| crystal | symmetry | system | theory | remark | result | experimental value |
|---|---|---|---|---|---|---|
| Ni3Pt2 | P-1 | - | r2SCAN meta-GGA | - | bulk modulus 220 GPa | - |
| hexagonal ZrO | - | - | DFT-LDA | - | bulk modulus 230 GPa | - |
| Zr4AlC3 | P63/mmc | - | DFT-LDA | - | density 6.07 g/cm³; energy above competing phases 8 meV/atom; states at Fermi level 0.21 per eV per atom | - |
| AgCu7In8Te16 | I-4 | (101) surface | r2SCAN meta-GGA | may be polar | surface energy 0.4 J/m² | - |
| Fe6GaAl5 | Cmmm | (132)-oriented surface | r2SCAN meta-GGA | - | adsorption energy of whole N2 in r2SCAN -0.28 eV | - |
| Sm2BiO2 | I4/mmm | (103)-oriented surface | r2SCAN+rVV10 | - | surface energy 1.0 J/m² | - |
| TmMg2Sn | P4/mmm | - | r2SCAN+rVV10 | - | density 6.09 g/cm³; energy above competing phases 32 meV/atom; states at Fermi level 0.29 per eV per atom | - |
| KLuO2 | R-3m | - | r2SCAN+rVV10 | - | theoretical band gap 4.2 eV | - |
| Sc5Pt3 | P63/mcm | - | r2SCAN meta-GGA | - | net magnetic moment 0.0 μB per atom | - |
| Fe5CoGa2 | Pbam | (010)-oriented surface | r2SCAN meta-GGA | - | surface energy 2.2 J/m² | - |
| La2TiO5 | Cmcm | - | DD-r2SCANH with spin-orbit coupling | - | excess of the least direct gap over the band gap by DD-r2SCANH 0.07 eV | - |
| AgO | P42/nbc | - | r2SCAN meta-GGA | - | formation energy 0.2 eV per atom | Ag2O2 (P21/c): formation enthalpy = -24.28 kJ/mol, or -0.06291 eV/atom |
| GdMnAl4 | Pmma | - | r2SCAN meta-GGA | - | spin polarisation of the current, negative for the minority spin -3 %; lowest plasma frequency of any direction 2.66 eV; highest plasma frequency of any direction 2.75 eV; resistivity times mean free path 30.5 10⁻¹⁶ Ω m²; resistivity times mean free path, along the best axis 29.3 10⁻¹⁶ Ω m²; resistivity times mean free path, along the worst axis 33.0 10⁻¹⁶ Ω m² | - |
| CsLaZnTe3 | Cmcm | (010)-oriented surface | r2SCAN+rVV10 | - | ionization potential 3.4 eV | - |
| ZnBiSb | C2/m | - | r2SCAN meta-GGA | - | formation energy 0.2 eV per atom | - |
| Cs2KBi2Br9 | P-3m1 | - | r2SCAN+rVV10 | - | shear modulus 7 GPa; Young's modulus 19 GPa | - |